DFT results

Task: estimate the HSE06 with spin–orbit coupling result for Al0.8125Ga0.1875As/Al0.0625Ga0.9375As, strained to GaAs (001).
Answer: CBO (Al0.0625Ga0.9375As relative to Al0.8125Ga0.1875As) -0.156 eV, VBO (Al0.8125Ga0.1875As relative to Al0.0625Ga0.9375As) -0.438 eV, theoretical band gap of Al0.8125Ga0.1875As 1.97 eV and theoretical band gap of Al0.0625Ga0.9375As 1.37 eV